Calculated properties

V3CrRh intermetallic (space group C2/m, No. 12) by r2SCAN => DOS at the Fermi level 0.84 per eV per atom
tungsten digermanide (space group Pnma, No. 62) by r2SCAN => DOS at the Fermi level 0.11 per eV per atom
YSc5Ni4 intermetallic (space group P4/mmm, No. 123) by r2SCAN => DOS at the Fermi level 0.87 per eV per atom
BaSr5In6 intermetallic (space group Cmmm, No. 65) by r2SCAN => DOS at the Fermi level 0.50 per eV per atom
WPd4 intermetallic (space group R-3m, No. 166) by r2SCAN => DOS at the Fermi level 1.08 per eV per atom
Y2Au4ZnSi3 (yttrium gold zinc silicide) (space group P-4m2, No. 115) by r2SCAN => DOS at the Fermi level 0.28 per eV per atom
BiPt2O4 (bismuth platinum oxide) (space group I4_1/a, No. 88) by r2SCAN => DOS at the Fermi level 0.31 per eV per atom
Fe4Pd5Ag (space group P4/mmm) by r2SCAN => DOS at the Fermi level 0.66 per eV per atom
Sr4PdBi8 (space group Pmm2) by r2SCAN+rVV10 => DOS at the Fermi level 0.35 per eV per atom
Ti2Fe3Al intermetallic (space group P4/mmm, No. 123) by r2SCAN => DOS at the Fermi level 0.72 per eV per atom
Sc5Pd2Pt intermetallic (space group I4/mcm, No. 140) by r2SCAN => DOS at the Fermi level 1.03 per eV per atom
Y2Cu2Ga intermetallic (space group C2/c, No. 15) by r2SCAN => DOS at the Fermi level 0.47 per eV per atom
MnAmS3 (manganese americium sulfide) (space group Pnma, No. 62) by r2SCAN => DOS at the Fermi level 0.51 per eV per atom
Y7C3OI6 (space group Pmma, No. 51) by r2SCAN+rVV10 => DOS at the Fermi level 0.24 per eV per atom
Sc3CS2 (space group C2/m) by r2SCAN => DOS at the Fermi level 0.31 per eV per atom
ScHfPd2Al4 intermetallic (space group Amm2, No. 38) by r2SCAN => DOS at the Fermi level 0.21 per eV per atom
PdAu2Bi intermetallic (space group Pmmn, No. 59) by r2SCAN => DOS at the Fermi level 0.30 per eV per atom
Rb4KCd3F12 (rubidium potassium cadmium fluoride) (space group Im-3m, No. 229) by r2SCAN => DOS at the Fermi level 0.29 per eV per atom
Sc2V3Si4 (scandium vanadium silicide) (space group P4_12_12, No. 92) by r2SCAN => DOS at the Fermi level 0.42 per eV per atom
Mn2RhIr intermetallic (space group I4/mmm, No. 139) by r2SCAN => DOS at the Fermi level 0.64 per eV per atom
Zr3AlGe5 (zirconium aluminum germanide) (space group Amm2, No. 38) by r2SCAN => DOS at the Fermi level 0.24 per eV per atom
Zr5TiZn6 intermetallic (space group Cmmm, No. 65) by r2SCAN => DOS at the Fermi level 0.18 per eV per atom
Pd6AuIn5 intermetallic (space group Immm, No. 71) by r2SCAN => DOS at the Fermi level 0.34 per eV per atom
Er2Os3Ga10 intermetallic (space group P4/mbm, No. 127) by r2SCAN => DOS at the Fermi level 0.19 per eV per atom